First-principles data

Task: estimate the RPBE-D3//r²SCAN+rVV10 result for GaCl3 adsorbed on hydroxylated α-Al2O3(0001) with 15.3 × 10¹⁴ bridging OH per cm² (molecularly adsorbed at 0.73 per nm²) (remark: not checked against measurements; counts from the monomer, though the vapour can be largely dimers).
Answer: adsorption energy (negative if bound) -1.89 eV

Q: What does DFT (PBEsol) give for the fcc Ir(111) / Mo-terminated A15 Mo3Al(001) junction (stacking from bottom to top, 15:4 coincidence cell, strain ≤ 1.5%, close-packed rows rotated by 14° from one crystal to the next) (remark: the same calculation in r2SCAN missed its lab check; an idealized interface)?
A: The work of adhesion (between the lower Ir and the upper Mo3Al) is 5.49 J/m².

Task: estimate the DFT (r2SCAN) result for ZrO2:Ga (Pca2₁, 12.5% cation-site substitution, 3.12% of O sites vacant for charge balance) ((111) thin film under +2% biaxial strain, one quasirandom Zr28Ga4O62 supercell) (remark: not checked against measurements; the polar phase is strongly distorted).
Answer: lattice constant a 5.314 Å, lattice constant b 5.069 Å and lattice constant c 5.147 Å

Task: estimate the PBEsol + Boltzmann transport with electron-phonon scattering result for YAuPb (F-43m) (remark: the same calculation in r2SCAN missed its lab check; its Fermi surface is small, so slight doping could change this greatly; it has a gap, or nearly one, in some functional, so may be no metal; may not be converged).
Answer: phonon-limited resistivity at 295 K 170 μΩ cm and electron mean free path at 295 K, as ρλ over the phonon-limited resistivity 24.2 nm

Task: estimate the HSE06 on r²SCAN+rVV10 geometries result for a free-standing (001) film of 4 cation layers cut from polar orthorhombic (Pca21) HfO2 (polar axis c, with 2 × (O replaced by 2 F) on each face per 26 Å² cell, faces named by its polarization as cut) (remark: not checked against measurements; the film left that phase as it relaxed, and what it became depends on the search).
Answer: excess energy per surface area (mean of both faces, relative to the crystal and free HF and H2O at 0 K) -1.504 J/m², energy relative to the bulk monoclinic (P21/c) phase and free HF and H2O at 0 K -542.3 meV per cation and vacuum level at the polarization's positive face minus that at its negative face 0.00 eV

Q: What does r²SCAN on r²SCAN+rVV10 geometries give for a C atom (bonded to 3 H and C) of gaseous propionic acid (EtCOOH) (single molecule in vacuum)?
A: The Bader charge of C (ground state) is 0.05 e and the Bader charge of C (with the core hole, counting its charge) is -1.12 e.

Task: estimate the DFT (r2SCAN) result for an In atom (bonded to 5 O; 3.70 Å from the defect) at interstitial H (charge -1; as a hydroxyl; nearest metals Ga at 2.5 Å, In at 2.6 Å, In at 2.7 Å, Ga at 2.8 Å and In at 3.1 Å) in amorphous In-Ga-Zn oxide (In:Ga:Zn = 4:1:1) (remark: not checked against measurements; a learned potential made the glass; metals trap two of the electrons, and in HSE06 such forms are almost never as stable as charge +1; includes a lasting rearrangement of the glass; without the cell's charged background, about 0.2 eV higher per unit of positive charge; with the core hole its sign may differ).
Answer: initial-state In 1s binding-energy shift (relative to its element's mean in the defect-free film) 0.25 eV and initial-state In 1s binding-energy shift (relative to the same atom without the defect) 0.25 eV

Q: What does DD-PBE0 give for N on O's site in amorphous In-Ga-Zn oxide (In:Ga:Zn = 4:2:3) (at an O site originally bonded to Zn at 1.94 Å, In at 2.12 Å, In at 2.24 Å, In at 2.28 Å) (remark: a learned potential made the glass; not checked against measurements, and a related check on crystals missed; one site in one model)?
A: The reaction energy of filling the O vacancy (negative if favourable) (from ½N2, charge 0 when empty and -1 when filled, Fermi level at the conduction band minimum) is 0.06 eV and the reaction energy of filling the O vacancy (negative if favourable) (from ½N2, charge +2 when empty and -1 when filled, Fermi level at the conduction band minimum) is -0.70 eV.

Task: estimate the DFT (r2SCAN) result for magnesium and tantalum co-doped tetragonal-phase ZrO2 (P42/nmc), at 3.12% and 6.25% of cation sites, respectively (relaxed lattice parameters and positions (zero stress), one Zr29Ta2MgO64 SQS, no configurational averaging) (remark: the same calculation in r2SCAN+rVV10 missed its lab check; functionals disagree widely).
Answer: mean static permittivity (at fixed strain) 77.7, lowest principal static permittivity (at fixed strain) 19.0, middle principal static permittivity (at fixed strain) 91.5 and highest principal static permittivity (at fixed strain) 122.5

Task: estimate the r²SCAN+rVV10 result for the reaction B2H6 → H* + B2H5* (dissociative adsorption) on uncovered Ir(111) surface (surface supercell of 1.02 nm²) (remark: not checked against measurements; other bonds change too).
Answer: reaction energy (from the separated reactants to the product) -3.24 eV

Task: estimate the r²SCAN+rVV10 result for the etch step (*N)2(*NH)Si(NH2) + HF(g) + HF(g) → (*N)2(*NH)SiF + HF(g) + NH3(g) (HF replacing NH2, with a second HF as the proton's relay) on NH2/NH-terminated β-Si3N4(0001) (6.0 and 6.0 nm⁻², respectively) (cell area 1.50 nm²).
Answer: zero-point correction to the reaction energy (from the separated reactants to the separated products) 0.03 eV

Q: What does binary-encounter-Bethe (BEB) theory on Hartree-Fock orbitals with an ωB97M-V threshold give for gaseous La(vinyl)Cl2 (name: dichloro(vinyl)lanthanum) (remark: not checked against measurements; Hartree-Fock's electronic state may differ from DFT's)?
A: The total electron-impact ionization cross section at 70 eV is 16.2 Å², the total electron-impact ionization cross section at 100 eV is 15.5 Å², the total electron-impact ionization cross section at 200 eV is 12.0 Å², the total electron-impact ionization cross section at 500 eV is 6.88 Å² and the total electron-impact ionization cross section at 1000 eV is 4.13 Å².

Q: What does HISS give for interstitial O near the interface of amorphous Al2O3 on amorphous InGa3Zn2O8 (6.4 Å into the amorphous InGa3Zn2O8 from interface 2, bonded to 1 O at charge +2, bonded to 1 Ga + 2 In + 1 Zn at charge -2) (remark: one site in one model; a metastable level in HSE06; the defect moves or rebonds away from this site; the same calculation in HSE06 missed its lab check)?
A: The transition level above valence band of amorphous InGa3Zn2O8 (-1/-2) is 1.56 eV.

Q: What does r²SCAN+rVV10 give for the reaction Si-H + H2 → Si-H + H2 of one molecule with one Si-H bond in a-SiCN:H (39 at.% H, Si36N22C28H54) (at one 1.48 Å bond picked as typical, with the attacked Si bonded to 1 H, 1 N and 2 C, and the leaving H to 1 Si, with the molecule beside it, before it reacts) (remark: the glass is a bond-switching model)?
A: The Bader charge of the attacked Si is 2.81 e, the Bader charge of the leaving H is -0.67 e, the Bader charge of the molecule's attacking H is 0.01 e and the Bader charge of the transferred H is -0.02 e.

Q: What does RPBE give for diffusion of the Si self-interstitial along the Σ3 (111)[1-10] symmetric tilt grain boundary in fluorite NiSi2 (remark: not checked against measurements; the defect's lowest form includes an antisite, and might come apart)?
A: The migration barrier in the easiest direction minus the bulk's is -0.14 eV and the migration barrier in the easiest direction minus the bulk's, plus the segregation energy is -3.43 eV.

Task: estimate the ωB97M-V/SMD//B3LYP-D4 result for the cleavage of the Si–N bond by aqueous HF2⁻ in the Si(CH2SiH3)(OH)2-NHSiH3 cluster model of SiCN (with 3 extra explicit water molecules and 1 M etchant, via an associative route) (remark: this method missed its lab check).
Answer: electronic energy of the reactant complex relative to the separated reactants -49.7 kJ/mol, electronic energy of the first transition state relative to the separated reactants (Si-F forms) -9.9 kJ/mol, electronic energy of the intermediate relative to the separated reactants (adduct) -71.9 kJ/mol, electronic energy of the second transition state relative to the separated reactants (Si-N breaks) -72.5 kJ/mol and electronic energy of the product complex relative to the separated reactants -99.4 kJ/mol